compound & space group & system & theory & remark & result \\
\hline
4H-SiC & P63mc & interstitial N, 4H polytype, neutral, 1 unpaired electron, 1e20 defects/cm³ & PBEsol (partly with r²SCAN force constants) + T-matrix and Boltzmann transport & the same calculation in r2SCAN missed its lab check; leaves out scattering by the defect's spin or reorientation; from a small supercell, whose images affect the defect strongly & lattice thermal conductivity perpendicular to the c axis at 300 K 207 W/(m K); phonon thermal conductivity parallel to the c-axis at T = 300 K 176 W/(m K) \\
diamond cubic Si & Fd-3m & interstitial Na, charge +1, no free-carrier scattering & r²SCAN + T-matrix and Boltzmann transport & this method missed its lab check on dopants that give free carriers & κ$_{L}$ at 300 K with 1 × 10¹⁷ defects/cm³ 165 W/(m K); κ$_{L}$ at 300 K with 1 × 10¹⁸ defects/cm³ 164 W/(m K); lattice heat conductivity for 1 × 10¹⁹ defects per cubic centimeter at 300 K 154 W/(m K); phonon thermal conductivity at 300 K and a defect density of 1 × 10²⁰ cm⁻³ 113 W/(m K); κ$_{lat}$(300 K) at a defect concentration of 1×10²¹ cm⁻³ 56.5 W/(m K) \\
β-N$_{4}$Si$_{3}$ & - & lithium interstitial, charge state +1, free-carrier scattering neglected, directionally averaged & PBEsol (partly with r²SCAN force constants) + T-matrix and Boltzmann transport & the same calculation in r2SCAN missed its lab check on dopants that give free carriers; the defect's scattering is probably a little low; this method makes the pure crystal's conductivity far too high; rough, as an atom is too loosely held to be harmonic & κ$_{L}$ at 300 K with 1 × 10¹⁷ defects/cm³ 163 W/(m K); κ$_{L}$ at 300 K with 1 × 10¹⁸ defects/cm³ 163 W/(m K); lattice heat conductivity for 1 × 10¹⁹ defects per cubic centimeter at 300 K 159 W/(m K); phonon thermal conductivity at 300 K and a defect density of 1 × 10²⁰ cm⁻³ 140 W/(m K); κ$_{lat}$(300 K) at a defect concentration of 1×10²¹ cm⁻³ 84.1 W/(m K) \\
zinc-blende GeSi & F-43m & Sn on Ge's site, ordered model, neutral & HSE06 (partly with r²SCAN force constants) + T-matrix and Boltzmann transport & the same calculation in r2SCAN missed its lab check; the real, disordered material conducts heat much less well & κ$_{L}$ at 300 K with 1 × 10¹⁷ defects/cm³ 133 W/(m K); κ$_{L}$ at 300 K with 1 × 10¹⁸ defects/cm³ 131 W/(m K); lattice heat conductivity for 1 × 10¹⁹ defects per cubic centimeter at 300 K 117 W/(m K); phonon thermal conductivity at 300 K and a defect density of 1 × 10²⁰ cm⁻³ 74.2 W/(m K); κ$_{lat}$(300 K) at a defect concentration of 1×10²¹ cm⁻³ 32.1 W/(m K) \\
β-Ga$_{2}$O$_{3}$ & C2/m & phosphorus substituting for oxygen, P off-center from the threefold O site adjoining two tetrahedrally coordinated Ga, charge state +1, at 1×10²⁰ defects cm⁻³, direction-averaged, excluding scattering by free carriers & r²SCAN + T-matrix and Boltzmann transport & this method missed its lab check on dopants that give free carriers; the defect's scattering is probably a little low & lattice contribution to thermal conductivity at 300 K including boundary scattering with L$_{b}$ = 20 nm 5.05 W/(m K); lattice contribution to thermal conductivity at 300 K including boundary scattering with L$_{b}$ = 100 nm 7.85 W/(m K); lattice contribution to thermal conductivity at 300 K including boundary scattering with L$_{b}$ = 1000 nm 12.0 W/(m K) \\
ZnInGaO4 & R3m & Be on Ga's site, ordered model, charge -1, no free-carrier scattering, 1e20 defects/cm³, averaged over directions & PBEsol (partly with r²SCAN force constants) + T-matrix and Boltzmann transport & the same calculation in r2SCAN missed its lab check on dopants that give free carriers; the real, disordered material conducts heat much less well & lattice thermal conductivity κ$_{L}$ at 300 K in the mass-only approximation for defect scattering 22.5 W/(m K) \\
zinc-blende AlAs & F$\bar{4}$3m & beryllium substituting for aluminum, 1E20 defects/cc, defect charge -1, free-carrier scattering off & PBEsol (partly with r²SCAN force constants) + T-matrix and Boltzmann transport & the same calculation in r2SCAN missed its lab check on dopants that give free carriers & lattice thermal conductivity κ$_{L}$ at 300 K in the mass-only approximation for defect scattering 65.3 W/(m K) \\
diamond (C) & - & scandium at a substitutional site, q = -1, without phonon-carrier scattering & PBEsol (partly with r²SCAN force constants) + T-matrix and Boltzmann transport & the same calculation in r2SCAN missed its lab check on dopants that give free carriers; may not be converged in the phonon mesh; rough, as it's largely extrapolated to long waves; from a small supercell, whose images affect the defect strongly & κ$_{lat}$(300 K) at a defect concentration of 1×10²¹ cm⁻³ 107 W/(m K) \\
cubic AsGa & - & antimony substituting for arsenic, N$_{defect}$ = 1E+20 cm-3, zero defect charge & HSE06 (partly with r²SCAN force constants) + T-matrix and Boltzmann transport & the same calculation in r2SCAN missed its lab check & lattice contribution to thermal conductivity at 300 K including boundary scattering with L$_{b}$ = 20 nm 6.70 W/(m K); lattice contribution to thermal conductivity at 300 K including boundary scattering with L$_{b}$ = 100 nm 14.5 W/(m K); lattice contribution to thermal conductivity at 300 K including boundary scattering with L$_{b}$ = 1000 nm 26.8 W/(m K) \\
zinc-blende BN & - & sodium substituting for boron, charge state +1, 3 unpaired electrons, free-carrier scattering neglected, defect concentration 1 × 10²⁰ cm⁻³ & PBEsol (partly with r²SCAN force constants) + T-matrix and Boltzmann transport & the same calculation in r2SCAN missed its lab check on dopants that give free carriers; leaves out scattering by the defect's spin or reorientation; from a small supercell, whose images affect the defect strongly & lattice thermal conductivity κ$_{L}$ at 300 K in the mass-only approximation for defect scattering 640 W/(m K) \\
2H-AlN & - & lead substituting for aluminum, 1E20 defects/cc, defect charge -1, free-carrier scattering off & r²SCAN + T-matrix and Boltzmann transport & this method missed its lab check on dopants that give free carriers; the defect's scattering is probably a little low & lattice thermal conductivity perpendicular to the c axis at 300 K 89.4 W/(m K); phonon thermal conductivity parallel to the c-axis at T = 300 K 97.2 W/(m K) \\
wurtzite GaN & - & hydrogen substituting for nitrogen, uncharged, H shifted off its lattice site, akin to an interstitial next to a vacancy, 1E20 defects per cm³ & HSE06 (partly with r²SCAN force constants) + T-matrix and Boltzmann transport & the same calculation in r2SCAN missed its lab check; from a small supercell, whose images affect the defect strongly & lattice thermal conductivity perpendicular to the c axis at 300 K 85.3 W/(m K); phonon thermal conductivity parallel to the c-axis at T = 300 K 82.5 W/(m K) \\
bixbyite In$_{2}$O$_{3}$ & - & boron interstitial, 1E20 defects/cc, defect charge +3, free-carrier scattering off & PBEsol (partly with r²SCAN force constants) + T-matrix and Boltzmann transport & the same calculation in r2SCAN missed its lab check on dopants that give free carriers; the defect's scattering is probably a little low & lattice thermal conductivity κ$_{L}$ at 300 K with the defect modeled as a massless force-constant perturbation 9.23 W/(m K) \\
alpha-Al$_{2}$O$_{3}$ & R$\bar{3}$c & silicon substituting for aluminum, -1 charge state, 1 × 10²⁰ defects per cm³, excluding scattering by free carriers, isotropic average & r²SCAN + T-matrix and Boltzmann transport & this method missed its lab check on dopants that give free carriers & lattice thermal conductivity κ$_{L}$ at 300 K in the mass-only approximation for defect scattering 39.5 W/(m K) \\
zinc-blende GaP & - & aluminum substituting for gallium, neutral charge state & HSE06 (partly with r²SCAN force constants) + T-matrix and Boltzmann transport & the same calculation in r2SCAN missed its lab check & κ$_{L}$ at 300 K with 1 × 10¹⁷ defects/cm³ 114 W/(m K); κ$_{L}$ at 300 K with 1 × 10¹⁸ defects/cm³ 113 W/(m K); lattice heat conductivity for 1 × 10¹⁹ defects per cubic centimeter at 300 K 109 W/(m K); phonon thermal conductivity at 300 K and a defect density of 1 × 10²⁰ cm⁻³ 83.2 W/(m K); κ$_{lat}$(300 K) at a defect concentration of 1×10²¹ cm⁻³ 36.8 W/(m K) \\
monoclinic HfO$_{2}$ & P2$_{1}$/c & lanthanum substituting for hafnium, 1 × 10²⁰ defects per cm³ in the -1 charge state, phonon-carrier scattering not included, axes chosen so that a < b < c & PBEsol (partly with r²SCAN force constants) + T-matrix and Boltzmann transport & the same calculation in r2SCAN missed its lab check on dopants that give free carriers; the defect's scattering is probably a little low; the host's anharmonic force constants fit less well than usual & κ$_{ph}$ (∥ a, 300 K) 11.1 W/(m K); κ$_{ph}$ (∥ b, T = 300 K) 12.8 W/(m K); phonon thermal conductivity normal to the (001) plane at 300 K 9.53 W/(m K) \\
wurtzite BeO & - & antimony substituting for beryllium, +1 charge state, 1 × 10²⁰ defects per cm³, excluding scattering by free carriers, isotropic average & r²SCAN + T-matrix and Boltzmann transport & this method missed its lab check on dopants that give free carriers; the defect's scattering is probably a little low & lattice contribution to thermal conductivity at 300 K including boundary scattering with L$_{b}$ = 20 nm 38.2 W/(m K); lattice contribution to thermal conductivity at 300 K including boundary scattering with L$_{b}$ = 100 nm 71.6 W/(m K); lattice contribution to thermal conductivity at 300 K including boundary scattering with L$_{b}$ = 1000 nm 95.4 W/(m K) \\
rock-salt MgO & - & rhodium substituting for magnesium, 1E20 defects/cc, defect charge +1, free-carrier scattering off & PBEsol (partly with r²SCAN force constants) + T-matrix and Boltzmann transport & the same calculation in r2SCAN missed its lab check on dopants that give free carriers; the defect's scattering is probably a little low & phonon thermal conductivity at 300 K with defect-induced force-constant changes but no mass difference 50.5 W/(m K) \\
w-InN & - & antimony substituting for indium, +2 charge state, 1 × 10²⁰ defects per cm³, excluding scattering by free carriers, isotropic average & PBEsol (partly with r²SCAN force constants) + T-matrix and Boltzmann transport & the same calculation in r2SCAN missed its lab check on dopants that give free carriers; the defect's scattering is probably a little low; the host's gap nearly or wholly closes in this functional & lattice contribution to thermal conductivity at 300 K including boundary scattering with L$_{b}$ = 20 nm 10.5 W/(m K); lattice contribution to thermal conductivity at 300 K including boundary scattering with L$_{b}$ = 100 nm 25.7 W/(m K); lattice contribution to thermal conductivity at 300 K including boundary scattering with L$_{b}$ = 1000 nm 51.0 W/(m K) \\
zinc-blende BP & F$\bar{4}$3m & copper interstitial, 1E20 defects/cc, defect charge +1, free-carrier scattering off & PBEsol (partly with r²SCAN force constants) + T-matrix and Boltzmann transport & the same calculation in r2SCAN missed its lab check on dopants that give free carriers & lattice thermal conductivity κ$_{L}$ at 300 K with the defect modeled as a massless force-constant perturbation 305 W/(m K) \\